Calculated properties

Compound & Case & Theory & Maximum local magnetic moment (PBEsol+U+V) [μB] \\
\hline
rutile (TiO$_{2}$) & element: Ti & PBEsol+U+V (U and V by linear response) & 0.00 \\